| formula | space group | system | functional | remark | calculated band gap [eV] | lab value |
|---|---|---|---|---|---|---|
| In$_2$S$_5$ | C2/m | - | r2SCAN0 | - | 2.8 | - |
| Hf$_3$TaSe$_8$ | P2/m | atomically thin sheet, 1 layer | r2SCAN+SOC | - | 0.0 | - |
| iron trialuminide | P4$_2$/mnm | - | WC | doubtful: the gap is so narrow that the bands may be crossed or inverted | 0.1 | - |
| Ag$_7$Cu$_2$ (10$\bar{1}$0) surface | P$\bar{3}$m1 | 9.8 Å film | DFT-HSE06 | - | 0.0 | - |
| LaIrAl$_3$ | - | (100) slab, about 9 Å thick, with In for the outermost Al | DFT-r2SCAN | - | 0.0 | - |
| Mg$_4$BC | P3m1 | - | DFT-r2SCAN | - | 0.0 | - |
| ordered Pb$_2$CdTe$_{1.5}$Se$_{1.5}$ | C2 | - | DSH+SOC | - | 0.5 | - |
| LuCuO$_3$ | R$\bar{3}$c | - | WC | - | 0.0 | - |
| iron diboride | - | (10$\bar{1}$0) slab, about 10 Å thick | DFT-PBEsol | - | 0.0 | - |
| ordered SrTe$_{0.2}$Se$_{0.8}$ | I4/mmm | - | DFT-r2SCAN | - | 2.4 | - |
| Ag$_4$TeO$_5$ (100) surface | I4/m | 12.4 Å film | DFT-HSE06 | doubtful | 0.2 | - |
| WTiSiC$_3$ (11$\bar{2}$0) surface | P3m1 | 6.3 Å film | DFT-HSE06 | doubtful | 0.2 | - |
| titanium(I) fluoride | R$\bar{3}$m | atomically thin sheet, 1 layer | MS-PBEl | - | 0.0 | - |
| CrRh$_3$ (0001) surface | P6$_3$/mmc | 6.3 Å film | PBEsol+DMFT | - | 0.0 | - |
| Ag$_2$GeTe$_3$ | Imm2 | - | HSE12s+SOC | - | 0.0 | Ag2GeTe3 (phase not stated): band gap = 0.25 eV (thermal gap, transport) |
| KAsF6 | C2/m | (001) surface, 12.6 Å film | DFT-HSE06 | - | 8.3 | - |